First-principles data

With vdW-DF2, we obtain for a neutral P monovacancy (site 2 of 5) in AlB5P5As in Pm (calculated in a cell of 24 atoms) (remark: doubtful: the cell, or its vacuum, may be too small for this result) a computed widest DOS gap near the Fermi level EF of 0.430 eV.
With r²SCANh, we obtain for neutral interstitial H in Cs2LiMnH6 in P-3 (calculated in a cell of 30 atoms) a computed widest DOS gap near the Fermi level EF of 2.193 eV, a computed ε(lowest unoccupied) − ε(highest occupied) of 2.193 eV, a total spin moment ms of the cell of 5 μB and a largest on-site spin moment of 2.117 μB.